## Li2TbIn (Fm-3m)
PBEsol results
ρ: 6.14 g cm⁻³
density of states at the Fermi energy: 0.23 per eV per atom

## Th2GeN2Se2 (R-3m)
r2SCAN results
ρ: 8.13 g cm⁻³
energy relative to competing phases: 67 meV atom⁻¹
atomization energy per atom: 5.93 eV per atom

## CaPd<sub>2</sub>H<sub>2</sub> (P6/mmm)
r2SCAN results
ρ: 6.43 g cm⁻³
atomization energy per atom: 3.43 eV per atom
density of states at the Fermi energy: 0.234 per eV per atom

## Sc<sub>2</sub>Zr<sub>12</sub>Ni<sub>10</sub>Cu<sub>41</sub> (P-6)
r2SCAN results
ρ: 8.29 g cm⁻³
energy relative to competing phases: 14 meV atom⁻¹
atomization energy per atom: 4.56 eV per atom
density of states at the Fermi energy: 0.51 per eV per atom

## Ba<sub>2</sub>Nb<sub>3</sub>VO<sub>12</sub> (P1)
r2SCAN results
ρ: 5.41 g cm⁻³

## W<sub>2</sub>Mn<sub>2</sub>Al<sub>11</sub> (P-1)
r2SCAN results
ρ: 5.79 g cm⁻³
energy relative to competing phases: 65 meV atom⁻¹
atomization energy per atom: 4.29 eV per atom
density of states at the Fermi energy: 0.15 per eV per atom

## TaRu<sub>3</sub>H (Pm-3m)
r2SCAN results
ρ: 13.41 g cm⁻³
energy relative to competing phases: -29 meV atom⁻¹
density of states at the Fermi energy: 0.80 per eV per atom

## AcCrS<sub>3</sub> (Imma)
r2SCAN+rVV10 results
ρ: 5.95 g cm⁻³
energy relative to competing phases: 56 meV atom⁻¹
atomization energy per atom: 5.15 eV per atom

## ScZr<sub>5</sub> (P-62m)
r2SCAN results
ρ: 5.89 g cm⁻³
energy relative to competing phases: 13 meV atom⁻¹
atomization energy per atom: 5.42 eV per atom
density of states at the Fermi energy: 0.63 per eV per atom

## rutile-type RhO<sub>2</sub>
r2SCAN results
ρ: 7.18 g cm⁻³
energy relative to competing phases: -206 meV atom⁻¹
atomization energy per atom: 4.66 eV per atom
density of states at the Fermi energy: 0.44 per eV per atom
experiment: density 7.2 g/cm³

## Lu<sub>2</sub>OSI<sub>2</sub> (P2<sub>1</sub>/m)
r2SCAN+D4 results
ρ: 6.24 g cm⁻³
energy relative to competing phases: 67 meV atom⁻¹

## TlSe3Cl (P2/c)
r2SCAN+rVV10 results
ρ: 5.50 g cm⁻³
energy relative to competing phases: 49 meV atom⁻¹
atomization energy per atom: 2.79 eV per atom

## XeCl<sub>2</sub> (P2/c)
r2SCAN+D3 results
ρ: 2.87 g cm⁻³
energy relative to competing phases: 11 meV atom⁻¹

## LiTlHgO<sub>3</sub> (C2/m)
r2SCAN results
ρ: 9.57 g cm⁻³
energy relative to competing phases: 118 meV atom⁻¹
atomization energy per atom: 3.00 eV per atom

## LaThBeSi3 (Pmm2)
r2SCAN+rVV10 results
ρ: 6.40 g cm⁻³
energy relative to competing phases: 35 meV atom⁻¹
atomization energy per atom: 5.50 eV per atom
density of states at the Fermi energy: 0.45 per eV per atom

## Na<sub>2</sub>HfH<sub>6</sub> (P-62m)
r2SCAN results
ρ: 3.36 g cm⁻³
atomization energy per atom: 2.64 eV per atom